L12 Au₃Ni (Pm3̄m)
functional: GGA-PBEsol
average volume per atom: 16 A^3/atom

trigonal HfSnS₄ (P3̄m1), Ti_Hf defect, substituted fraction x = 1/4
functional: r2SCAN+D3(BJ)
length of lattice vector a: 3.617 Å
length of lattice vector c: 11.75 Å
mean dopant-site bond length (CN = 6): 2.463 Å
volumetric strain based on volume per atom: -1.666 %

orthorhombic HfTaNbC₃(010) surface (Imm2), 6.7 Å thick
functional: GGA-PBEsol
average distance from each atom to its closest neighbor: 2.176 Å
distance between the top and bottom atomic planes of the slab: 4.596 Å
minimum interatomic distance: 2.079 Å

rhombohedral Cd₃ZnSeTe₃ (R3m), Ga_Cd defect (site 3 of 3), substituted fraction x = 1/12
functional: PW91
remark: doubtful: it includes the strain energy of another functional's geometry
substitution energy: 0.8 eV

MoRuN2 (P63/mmc), Sn substituting for Mo, 12.5% Sn
functional: AM05
electronic density of states near the Fermi level (within about 0.4 eV): 0.748 states/eV per atom

monoclinic BaMgMnO₃ (C2), Ga_Mg defect, substituted fraction x = 1/6
functional: GGA-PBE
remark: doubtful
total magnetic moment per cell: 0.041 μB
maximum site-projected spin moment: 4.208 μB

ordered Mg₀.₅Zn₀.₅O, (010) surface slab, thickness ≈ 11 Å, indexed as {10-10} in the underlying hexagonal cell, Cu substituted for the outermost Mg
functional: GGA-PBEsol
average distance from each atom to its closest neighbor: 1.913 Å
out-of-plane distance between the outermost atoms: 9.242 Å
first-neighbor distance from a substitutional site to the film's host atoms: 1.837 Å

orthorhombic Hf₃AlC (Cmcm)
functional: PET-MAD-S 1.6 (machine-learned potential)
average volume per atom: 17 A^3/atom

phenacite-type germanium(IV) nitride(0001) surface, 4.6 Å thick
functional: LDA
valence band maximum below the vacuum level: 6.2 eV

hexagonal Ti₄InC₂Sb(112̄0) surface (P6̄m2), 6.4 Å thick
functional: LDA
E_vac − EF: 4.0 eV

orthorhombic ordered Sn₀.₁₂₅Ge₀.₈₇₅ (Amm2), As_Ge defect (site 2 of 5), 14.3% As-doped
functional: rSCAN
electronic density of states near the Fermi level (within about 0.4 eV): 0.245 states/eV per atom

Sc2InAlO6 (R3), neutral O interstitial, 40-atom cell
functional: r²SCAN
maximum displacement of a host atom from its unrelaxed position: 0.777 Å

rock-salt indium(III) phosphide(001) surface, 10.9 Å thick
functional: GGA-PBEsol
average distance from each atom to its closest neighbor: 2.682 Å
distance between the top and bottom atomic planes of the slab: 8.290 Å
minimum interatomic distance: 2.677 Å

trigonal In₂AlAsSb₂ (P3m1), Pb_In defect (next to 1 As and 3 Sb), at a (0001) biaxial strain of +2% (ordered structure's axes), site fraction 1/8
functional: GGA-PBEsol
length of lattice vector a: 4.516 Å
length of lattice vector c: 10.81 Å
mean dopant-site bond length (CN = 4): 2.875 Å
volumetric strain based on volume per atom: 0.960 %

rhombohedral ZnSiSb₂(112̄0) surface (R3m), 6.4 Å thick
functional: GGA-PBE
electronic density of states near the Fermi level (within about 0.2 eV): 0.561 states/eV per atom

orthorhombic CaSb₂ (calcium diantimonide) (Cmcm), (100) slab, 11.4 Å thick
functional: LDA
electronic density of states near the Fermi level (within about 0.2 eV): 0.472 states/eV per atom

BiSbO4 (Cmmm), neutral O vacancy (2-fold site), 24-atom cell
functional: AM05
calculated largest gap near EF: 1.491 eV
calculated gap between the highest occupied and lowest unoccupied levels: 1.491 eV

rhombohedral ReW₃S₄Se₄ (R3m)
functional: PBE+D3(BJ)
remark: doubtful
electronic density of states near the Fermi level (within about 0.4 eV): 0.292 states/eV per atom

3R-molybdenum(IV) selenide, isolated sheet, 1 layer thick
functional: r2SCAN+D3(BJ)
calculated Eg (direct): 1.573 eV
lab value: bulk MoSe2 (2H, P63/mmc): smallest direct gap = 1.6 eV

monoclinic Ga₃Al₃As₃Bi₂Sb(010) surface (Cm), 19.2 Å thick
functional: GGA-PBE
valence band maximum below the vacuum level: 4.3 eV

hexagonal ordered Ta₀.₅Nb₀.₅N(112̄0) surface (P6̄m2), 7.4 Å thick
functional: GGA-PBE
E_vac − EF: 4.0 eV

trigonal Sr₂CaF₆(112̄0) surface (P3̄m1), 3.9 Å thick
functional: LDA
CBM depth below vacuum: 1.4 eV

tetragonal Cs₂SiCl₅F (I4mm)
functional: SevenNet-l3i5 (machine-learned potential)
average volume per atom: 31 A^3/atom

delafossite CuInO2 (R-3m), (11-20) surface, 8.4 Å film
functional: HSE06+D3(BJ)
calculated Eg (direct): 1.337 eV